Calculated properties

Crystal; Symmetry; Case; Method; Remark; Result
reaction Si2Cl6* → SiCl2SiCl3* + Cl* on Si-terminated IrSi(011) (axes b < a < c) precovered with 2.5 CH2CHCH2 per nm²; -; 1.57 nm² cell; optB88-vdW//rev-vdW-DF2; "the same calculation in rev-vdW-DF2 missed its lab check on clean surfaces' barriers; the barrier may be too high, as the path starts above the reactants' lowest state"; "intrinsic activation energy of the surface step, from the adsorbed reactant 1.27 eV; ETS − E(gas-phase reactant) 0.55 eV; ΔΔE_TS (covered − clean, each vs. gas phase) 0.56 eV"
amorphous In-Ga-Zn oxide (In:Ga:Zn = 3:2:1); -; "In atom (neighbours O at 2.08, 2.09, 2.14 and 2.15 Å; nearest metal Ga at 3.04 Å; 1.94 Å from the defect) at an O vacancy with one H 3.3 Å away (charge 0; as H on metal; the missing O was bonded to 1 Ga and 3 Zn; the metals nearest to the vacant site are Ga at 1.7 Å, In at 1.9 Å, Zn at 2.2 Å, Ga at 3.3 Å and In at 3.8 Å)"; HSE06 on r²SCAN geometries; "not checked against measurements; a learned potential made the glass; this method's Ga and In couplings were 30 to 70% too small in two measured radicals; the isotropic part lacks core polarization; this form is never the stable one in HSE06"; "a_iso(¹¹⁵In) 1673 MHz; ¹¹⁵In hyperfine interaction along the principal axis of weakest coupling 1608 MHz; intermediate-magnitude principal value of the ¹¹⁵In hyperfine tensor 1612 MHz; ¹¹⁵In hyperfine coupling tensor principal component (largest in magnitude) 1799 MHz"
Si(111), with one OH on each top Si atom; -; "surface O atom (bonded to H and Si, and to Zr of the adsorbate; 0.1 Å below the adsorbate-free surface's top heavy atom; one of 2 alike) beside reacted ZrCl4 (split into Cl3Zr (on O) and Cl (with no bond to the surface)), coverage 0.87 per nm²"; r²SCAN+rVV10; "an idealized termination; other products may be lower"; "bond length d(O-H) 0.97 angstrom; bond length d(O-Si) 1.73 angstrom; bond length between surface O and adsorbate Zr 2.34 angstrom"
monoclinic Ga2O3; -; Re substituting for Ga, charge +3, spin 1/2, on the Ga site with 6 O at a mean 2.00 Å, about Cs symmetry, nucleus: Ga with 6 O at 1.89 to 2.16 Å, 3.17 Å from the atom with the most spin, mean of 2 alike; HSE; the isotropic part lacks core polarization; "A_iso(⁶⁹Ga) 104 MHz; dipolar hyperfine coupling T(⁶⁹Ga) (A∥ = A_iso + 2T) 4.30 MHz"
α-cristobalite SiO2(101) with 4.9 single silanols per nm²; -; "band of the skeletal bend at CH bonded to two C and Ir (mixed with the skeletal bend at Ir bonded to four C and two O; the higher in wavenumber of 2 such; one mode per cell) at the reacting site after the step O-H* + Ir(EtCp)(cod) → O-Ir(cod)* + EtCpH (cod = 1,5-cyclooctadiene), 1.6 nm² cell"; GGA-PBEsol; "not checked against measurements; another conformer than in r2SCAN+rVV10; the product may have lower forms"; surface-normal component of the infrared intensity per cell 9.7 km/mol
zircon-type O4SiZr; -; H interstitial next to an O-site vacancy, charge -2, spin 1/2, about C1 symmetry, nucleus: O with 1 Si at 1.72 Å and 2 Zr at 2.11 to 2.23 Å, 3.81 Å from the atom with the most spin; DD-PBE0 on HSE06 geometries; -; "a_iso(¹⁷O) -16.3 MHz; ¹⁷O dipolar hyperfine coupling T (A∥ = a_iso + 2T) -1.80 MHz; site spin magnetisation (Voronoi-cell integration) 0.013 electrons"
MgZnO2 (Pmc21) with W on 12.5% of the Mg sites (2.6×10²¹ cm⁻³); -; ordered alloy, periodic array of neutral dopants, at the undoped r2SCAN lattice, no spin-orbit coupling; LAK on r²SCAN geometries; "not checked against measurements; the host is distorted throughout the cell"; "band center of the minority-spin W d impurity band in the conduction band relative to E_VBM 5.34 eV; E − EV at the bottom of the minority-spin W d conduction-band level 4.05 eV; top of the minority-spin W d-derived conduction-band states, measured from the valence band maximum 7.73 eV; occupancy f of the W-d level in the CB (minority spin) 0.0 %; W-projected weight of the minority-spin W d level within the conduction band 53 %"
β-Si3N4(0001) with 6.0 NH2 and 6.0 NH per nm²; -; "etch step (*N)2(*NH)Hf(NH2) + HF(g) → (*N)2(*NH)HfF + NH3(g) (HF replacing NH2; Hf in place of the reacting Si atom; the site also has a dative bond to *NH), 1.50 nm² cell"; r²SCAN+rVV10; "the saddle covers only a later part of the step; the saddle may be that of another motion"; "zero-point correction to the activation barrier (from the start of the path) -0.04 eV; ZPE correction to ETS (referenced to the separated reactants) 0.14 eV"
ligand substitution in aqueous medium ([Hf(OH)4(H2O)2] + C5H2F6O2 ⇄ [Hf(C5HF6O2)(OH)3(H2O)] + 2 H2O); -; ligand, in any protonation state: hexafluoroacetylacetonate; ωB97M-V/SMD//B3LYP-D4 with no outer waters; not checked against measurements, and ωB97M-V/SMD's mean absolute error on binding constants is 9.3 log units; "log10 equilibrium constant (25 °C) 10.6; ΔG°_rxn(25 °C) -60.4 kJ mol⁻¹"
[Co(C4H3O6)(H2O)3] dissolved in water; -; "octahedral, singlet, ligand bound by 1 alcohol O and 2 carboxyl O, protonated at alcohol O; ligand, in any protonation state: L-tartrate"; B3LYP-D4/C-PCM with no outer waters; -; "internuclear distance between the most positively charged H and the O bonded to it 0.974 angstrom; E_ZPE 416.3 kJ mol⁻¹; coordination number of Co 6"
gaseous TeF; -; name: tellurium monofluoride; binary-encounter-Bethe (BEB) theory on G0W0 levels//ωB97X-D3(BJ); this method missed its lab check; peak value of the total electron ionisation cross-section Q_ion 6.13 Å²
t-phase HfO2 (P42/nmc) with 6.25% Y (cation-site basis) and 1.56% compensating O vacancies (O-site basis); -; clamped to the polar phase's (001) plane at -1% biaxial strain, in its own lowest orientation, one quasi-random Hf30Y2O63 cell; DFT-LDA; the same calculation in r2SCAN+rVV10 missed its lab check; ΔE vs. polar Pca21 film 28.9 meV per formula unit
reaction Ir(hfac)(CO)2* → Ir(CO)2* + hfac* on Ir(211) precovered with 2.2 Si per nm²; -; 1.82 nm² cell, hfac: hexafluoroacetylacetonate; rev-vdW-DF2; "this method missed its lab check on clean surfaces' barriers; the barrier may be too high, as the path starts above the reactants' lowest state; the saddle has no imaginary mode on a rigid slab"; "intrinsic activation energy of the surface step, from the adsorbed reactant 0.71 eV; ETS − E(gas-phase reactant) -2.71 eV"
MgO; Fm-3m; Ag substituting for Mg, charge 0, spin 1/2, about D4h symmetry, nucleus: Ag with 6 O at 2.14 to 2.26 Å, part of the defect and with the most spin; PBEsol on HSE06 geometries; "transition-metal guests' couplings missed their lab check; the orbital term is left out, and may be large"; "¹⁰⁷Ag isotropic hyperfine parameter A_iso 49.9 MHz; anisotropic ¹⁰⁷Ag hyperfine constant b (A∥ = a + 2b) -30.5 MHz"
α-Al2O3; -; Zr substituting for Al next to C substituting for O, in its lowest form at each charge; DD-r²SCAN; not checked against measurements; "(+1/0) level relative to the valence band maximum 3.80 eV; pressure coefficient of the (+1/0) charge transition level with respect to the valence band edge 3 meV/GPa; pressure coefficient of the depth of the (+1/0) charge transition level below the conduction band edge 47 meV/GPa"
an O vacancy with added N near the interface of Al2O3 on Ga-terminated GaAs(001); -; 0.1 Å into the amorphous Al2O3 from interface 1, the upper cation-terminated (001) face of GaAs against Al2O3; r²SCAN; "one site in one model; includes a wider rearrangement of the stack; a lower structure may be missing; not checked against measurements"; "N binding energy Eb (free-atom reference, EF at the GaAs VBM, positive = bound) 3.22 eV; N binding energy relative to the gas-phase atom (positive when bound, EF midway between the VBM and CBM of GaAs) 4.50 eV; binding energy with respect to free atomic nitrogen for a Fermi level at the GaAs conduction-band edge (positive means favourable) 5.78 eV"
6-cation-layer rutile (P42/mnm) TiO2(110) slab in vacuum; -; 2×1 cell, bare, doped with 1 Si for Ti per 38 Å² cell, dopants in the outermost cation layer; r²SCAN on r²SCAN+rVV10 geometries; not checked against measurements; "solution energy (taking up α-cristobalite and giving off rutile TiO2) 1.077 eV per Si; doping-induced shift of the dopant-side vacuum level relative to the far-side vacuum level 0.10 eV"
a-Al2O3-coated a-In3GaZn2O8; -; "O atom (bonded to 3 Al at 1.79 to 1.85 Å; 2.6 Å from the defect's centre; 3.0 Å into the amorphous Al2O3 from the interface) at an O vacancy (charge +2; 2.1 Å into the amorphous Al2O3 from the interface) in a stack"; PBEsol ΔSCF on HSE06 geometries; "atoms' shifts narrowly missed their lab check; one small model of the interface; includes a wider rearrangement of the stack; atoms move off their sites"; "O 1s binding energy shift with respect to the same atom without the defect 1.23 eV; O 1s chemical shift due to initial-state effects, relative to the same atom in the defect-free system 1.21 eV; ΔEB^final(O 1s), screening term only, vs. the same atom without the defect 0.02 eV"
CH3OH* dissociation to CH3O* + H* on O/Ru(0001) with 5.9 O atoms/nm²; -; 1.02 nm² cell; harmonic transition-state theory on optB88-vdW//rev-vdW-DF2; the same calculation in rev-vdW-DF2 missed its lab check on clean surfaces' barriers; "log10 kf(200 °C) in s⁻¹ 3.6; log10 kf(300 °C) in s⁻¹ 5.3; log10 kf(400 °C) in s⁻¹ 6.4; 300 °C reverse rate constant per site at unit coverages, log10(k/s⁻¹) 6.5"
zinc-blende AsGa; F-43m; H interstitial next to Se substituting for As, charge +1, spin 1/2, about C3v symmetry, nucleus: Ga with 1 H at 1.69 Å and 3 As at 2.42 Å, 3.45 Å from the atom with the most spin; DD-PBE0 on HSE06 geometries; "this charge is never the stable one; the isotropic part lacks core polarization"; "A_iso(⁶⁹Ga) 336 MHz; dipolar hyperfine coupling T(⁶⁹Ga) (A∥ = A_iso + 2T) 75.6 MHz"
amorphous HfO2 with 6.7 F atoms/nm²; -; "surface Hf atom (bonded to 3 O and 3 F, and to O of the adsorbate; 2.7 Å below the adsorbate-free surface's top heavy atom) beside intact adsorbed MeOH, coverage 0.84 per nm²"; r²SCAN+rVV10; "one small patch, and a learned potential made the glass; the surface is metastable, as it has a lower form; a bond of the surface opens"; "minimum bond distance r_min(Hf–O) 1.97 angstrom; maximum Hf–O bond length 2.04 angstrom; minimum bond distance r_min(Hf–F) 2.21 angstrom; maximum Hf–F bond length 2.23 angstrom; bond length between surface Hf and adsorbate O 2.21 angstrom"
SiMe3(NMe2) adsorbed on fluorinated bixbyite Y2O3(111), with 9.3 F per nm²; -; coverage 0.52 per nm², intact; r²SCAN+rVV10; one of several forms of this termination; "E_def(surface) 0.18 eV; ΔE_def of the adsorbate 0.21 eV; interaction term of the adsorption energy, with adsorbate and surface in their deformed geometries -1.40 eV; nonlocal dispersion component of E_ads -0.46 eV"
4H-CSi; P63mc; F interstitial next to a Si-on-C antisite defect, on the quasi-cubic site of C, net spin 0 μB at charge +3 and 1 μB at charge +2; DD-r²SCAN + one-dimensional multiphonon theory with HSE06 coupling; "one charge is never the lowest (negative U); the repulsion is overstated; such values missed their lab check badly, and real capture can be far faster"; direct non-radiative multiphonon capture cross-section for holes at 300 K, defect initially in charge state +2 5e-21 cm²
amorphous indium zinc oxide with an atomic In:Zn ratio of 1:5; -; "Zn atom (bonded to 4 O; 2.85 Å from the defect) at two interstitial H from a split H2 (charge 0; as one H on metal and a hydroxyl; the metals nearest to either H are Zn at 1.6 Å, Zn at 2.4 Å, Zn at 2.5 Å, In at 2.6 Å and In at 2.7 Å)"; HSE06 on r²SCAN geometries; "such values missed their lab check; a learned potential made the glass; includes a lasting rearrangement of the glass"; ⁶⁷Zn C_Q 10.0 MHz
one Br guest atom on free-standing monolayer 1H-WS2 with a top-and-bottom pair of V_S (closest possible); -; -; r²SCAN+rVV10; "r2SCAN+rVV10 missed the one such barrier measured; bonds of the sheet break open; new bonds form within the sheet; an electronic state is unsure; the atom probably desorbs more easily than it passes"; permeation barrier across the sheet relative to the landing site 4.74 eV
CNTi2; I41/amd; diffusion of Ti-site Zr via Ti vacancies, an ordered alloy; RPBE on r²SCAN geometries; "the same calculation in r2SCAN missed its lab check; diffusion in real samples may be far faster"; activation energy of diffusion with equilibrium vacancies, referenced to bulk Ti 9.43 eV
an extra Co atom in silicon-rich hydrogenated amorphous silicon nitride (SiN:H) with 13% H; -; Fermi level at mid-gap; r²SCAN+rVV10 on r²SCAN geometries; "not checked against measurements; the glass is a bond-switching model; no lower charge was tried"; q of the most stable charge state -1 e
the aqueous cleavage of the Ge-Ge bond of GeH2(GeH3)-GeH3 (a cluster model of germanium) by F⁻; -; 2 further explicit waters, etchant at 1 mol/L, direct path with no adduct; PBE0-D3(BJ)/SMD//B3LYP-D4; this method missed its lab check; "G_rel of the reactant complex (RC) at 25 °C, with the infinitely separated reactants set to zero 33.4 kJ mol⁻¹; G(INT1) − G(separated reactants), bond-cleaved species with a new group at the center, 25 °C 128.8 kJ mol⁻¹; relative Gibbs energy ΔG of INT2 (bond cleaved, incoming group bound to the central atom, 25 °C, separated reactants as zero) 129.4 kJ mol⁻¹; G_rel of the 3rd TS (H transfer, T = 25 °C, zero at separated reactants) 146.1 kJ mol⁻¹; free energy of the product complex with respect to the isolated reactants at 25 °C 73.2 kJ mol⁻¹"
reactant complex of the gas-phase ligand exchange InF3 + Si(CH3)3(N(CH3)2) → In(N(CH3)2)F2 + SiF(CH3)3; -; singlet; ωB97X-D3(BJ); -; "In–F distance (bond broken in the reaction) 1.96 angstrom; In-F Mayer bond order (bond broken by the reaction) 0.78; Si–N distance (bond broken in the reaction) 1.82 angstrom; Si-N Mayer bond order (bond broken by the reaction) 0.82; r_In–N (bond formed during the reaction) 2.21 angstrom; MBO(In–N) for the bond formed during the reaction 0.44"
Ge-I; -; S substitutional next to an Al substitutional, net spin 1 μB at charge 0 and 0 μB at charge -1; HISS; "it has rearranged away from the named sites; such values missed their lab check"; "vertical defect-to-conduction-band transition energy, initial charge -1 0.84 eV; vertical emission energy for radiative capture of a hole by the defect in charge state -1 0.22 eV"
GeO2 on Ge(001); -; "Ge dangling bond (backed by three Ge) (charge 0; spin moment 1 μB; 1.4 Å into the Ge from the interface; nearest its centre are Ge at 0.0 Å, Ge at 2.5 Å and Ge at 2.5 Å) in a stack"; PBEsol on HSE06 geometries; "atoms' shifts narrowly missed their lab check; one small model of the interface"; "Ge 2p ΔBE due to the defect (initial state, single atom, r = 3.5 Å from the defect centre) 0.04 eV; O 1s ΔBE due to the defect (initial state, single atom, r = 3.5 Å from the defect centre) 0.07 eV; initial-state ΔBE(Ge 2p) due to the defect (avg. of 2 atoms, 3.7 Å from defect center) 0.01 eV; initial-state ΔBE(Ge 2p) due to the defect (avg. of 2 atoms, 4.0 Å from defect center) -0.01 eV; O 1s ΔBE due to the defect (initial state, single atom, r = 4.1 Å from the defect centre) 0.00 eV; average initial-state Ge 2p BE shift due to the defect for the 2 atoms in the lower-valued of 2 groups 4.2 Å from its center -0.01 eV"
wurtzite AlN; P63mc; N-site vacancy next to Zr substituting for Al, charge +1, spin 1/2, about Cs symmetry, nucleus: Al with 4 N at 1.88 to 1.96 Å, 4.75 Å from the atom with the most spin; DD-PBE0 on HSE06 geometries; the isotropic part lacks core polarization; "²⁷Al Fermi contact coupling A_iso 7.35 MHz; ²⁷Al dipolar hyperfine coupling b (A∥ = a_iso + 2b) 0.95 MHz"